- VW (P4/nmm), 2 + 2 superlattice: DFT (LDA) density of states N(E) averaged over approximately E_F ± 0.4 eV 0.814 states/eV per atom
- PtPdTe₂SeS (Pm), 2 + 2 superlattice: PBE+D3(BJ) mass per unit volume 8.917 g cm⁻³, mean distance to the closest neighbouring atom 2.558 angstrom, lattice parameter along the a axis 4.790 angstrom, cell parameter along the b axis 3.871 angstrom, unit-cell parameter c 13.41 angstrom, conventional-cell β 90.18 °
- Zr₄H₇O (P-43m): DFT-PBE lattice parameter along the a axis 4.871 angstrom, mass per unit volume 5.574 g cm⁻³, mean distance to the closest neighbouring atom 2.107 angstrom, Zr–neighbour distance averaged over the 8 closest atoms 2.109 angstrom
- SiSSe, sheet, two layers, parallel, Se over S: PBE+D3(BJ) (remark: doubtful) ionization potential 5.8 eV
- ordered Mg₀.₅Cd₀.₅Se (I-42d): DFT-PBEsol harmonic mean of the directional hole effective masses 0.343 m_0
- Al₃PSbAs (Pmm2), 2 + 2 superlattice: DFT-PBEsol Sb–neighbour distance averaged over the 4 closest atoms 2.620 angstrom
- Ti2MoWCN (Imm2), 1 + 1 superlattice: DFT-PBE formation enthalpy -0.6 eV/atom
- Ru₄CuNi (P-3m1), 1 + 1 superlattice: DFT-PBEsol average volume per atom 13 Å³/atom
- Bi2Te3, sheet: PBE+D3(BJ) conduction band minimum below the vacuum level 4.3 eV
- SnGeSeS (Pm), 1 + 1 superlattice: DFT-PBE S–neighbour distance averaged over the 6 closest atoms 2.871 angstrom, Se–neighbour distance averaged over the 6 closest atoms 2.952 angstrom
- ordered Al₀.₅Ga₀.₅P (P3m1), 1 + 1 superlattice: DFT-PBE average volume per atom 21 Å³/atom
- Ga₄PAs₂Sb (Amm2): DFT-PBE calculated energy band gap 0.0 eV